Calculated properties

DFT-PBEsol gives Ta on Mo's site in Mo in Im-3m (remark: this method missed its lab check) an elastic dipole P, with Pij = P δij (positive for expansion of the host) of 3.5 eV. DFT-PBEsol predicts that a Pd atom occupying a Ni lattice site (Pd_Ni) in B2 nickel monoaluminide in Pm-3m, #221 (remark: not checked against measurements) has an elastic dipole P, with Pij = P δij (positive for expansion of the host) of 5.6 eV. DFT-r2SCAN gives interstitial Pd in diamond cubic Si in Fd-3m (in the lowest form on its migration path) (remark: this method missed its lab check) a principal value of the isotropic elastic dipole tensor, P, for q = 0 (positive = expansive) of 4.7 eV. RPBE predicts that In on Ir's site in fcc Ir in Fm-3m (remark: the same calculation in PBEsol missed its lab check) has an elastic dipole P, with Pij = P δij (positive for expansion of the host) of 10.7 eV. DD-r2SCAN gives an interstitial Co atom (Co_i) in zinc-blende SiGe (ordered alloy, ground-state structure in each charge state) (remark: the spin is unsure; not checked against measurements) a principal value of the isotropic elastic dipole tensor, P, for q = 0 (positive = expansive) of 2.6 eV. DFT-PBEsol gives O on N's site in rock-salt ZrN in Fm-3m (remark: not checked against measurements) an elastic dipole P, with Pij = P δij (positive for expansion of the host) of 0.3 eV. DFT-PBEsol predicts that Zn on a lattice site (Zn_Au) in gold in Fm-3m, #225 (remark: this method missed its lab check) has an elastic dipole P, with Pij = P δij (positive for expansion of the host) of -3.0 eV. DFT-r2SCAN gives Tc on a lattice site (Tc_C) in cubic diamond (carbon) (most favourable atomic arrangement for each defect charge) a triply degenerate eigenvalue of the elastic dipole tensor (q = +1, EF = Ev, > 0 for dilatation of the crystal) of 38.2 eV. RPBE predicts that Ti on Rh's site in Rh in Fm-3m (remark: the same calculation in PBEsol missed its lab check) has an elastic dipole P, with Pij = P δij (positive for expansion of the host) of 1.7 eV. DFT-PBEsol gives Hf on a lattice site (Hf_Cu) in fcc copper (remark: this method missed its lab check) an elastic dipole P, with Pij = P δij (positive for expansion of the host) of 10.9 eV. DFT-r2SCAN predicts that a Ti atom occupying an Al lattice site (Ti_Al) in CsCl-type ruthenium monoaluminide (remark: not checked against measurements) has an elastic dipole P, with Pij = P δij (positive for expansion of the host) of 3.2 eV. DFT-r2SCAN gives a Zn atom occupying a Co lattice site (Zn_Co) in CaF2-type cobalt disilicide (remark: not checked against measurements) an elastic dipole P, with Pij = P δij (positive for expansion of the host) of 8.6 eV. DFT-HSE06 predicts that interstitial Ru in diamond-cubic Ge in Fd-3m (in the lowest form on its migration path) (remark: the same calculation in r2SCAN missed its lab check) has a principal value of the isotropic elastic dipole tensor, P, for q = 0 (positive = expansive) of 3.5 eV. DD-r2SCAN gives a C vacancy defect (v_C) in 3C-carborundum in F-43m, #216 (most favourable atomic arrangement for each defect charge) (remark: not checked against measurements) a triply degenerate eigenvalue of the elastic dipole tensor (q = +2, EF = Ev, > 0 for dilatation of the crystal) of -0.6 eV. DFT-r2SCAN predicts that a Mn atom occupying a Ti lattice site (Mn_Ti) in B1 titanium(IV) carbide (remark: not checked against measurements) has an elastic dipole P, with Pij = P δij (positive for expansion of the host) of -4.3 eV. DFT-HSE06 gives a Si atom occupying a Ga lattice site (Si_Ga) in cubic gallium monoarsenide (most favourable atomic arrangement for each defect charge) a triply degenerate eigenvalue of the elastic dipole tensor (q = +1, EF = Ev, > 0 for dilatation of the crystal) of -1.1 eV. DFT-HSE06 predicts that a Pt atom occupying a Mg lattice site (Pt_Mg) in B1 magnesium monoxide (most favourable atomic arrangement for each defect charge) (remark: not checked against measurements) has a triply degenerate eigenvalue of the elastic dipole tensor (q = +2, EF = Ev, > 0 for dilatation of the crystal) of 5.0 eV. DD-r2SCAN predicts that an O atom occupying a F lattice site (O_F) in cubic calcium difluoride (most favourable atomic arrangement for each defect charge) (remark: not checked against measurements) has a triply degenerate eigenvalue of the elastic dipole tensor (q = -1, EF = Ev, > 0 for dilatation of the crystal) of 3.3 eV. DFT-PBEsol predicts that a Ge atom occupying a Si lattice site (Ge_Si) in CaF2-type nickel disilicide (remark: not checked against measurements) has an elastic dipole P, with Pij = P δij (positive for expansion of the host) of 3.3 eV. DFT-r2SCAN predicts that Ru on a lattice site (Ru_Ta) in bcc elemental tantalum (remark: the same calculation in PBEsol missed its lab check) has an elastic dipole P, with Pij = P δij (positive for expansion of the host) of -7.0 eV.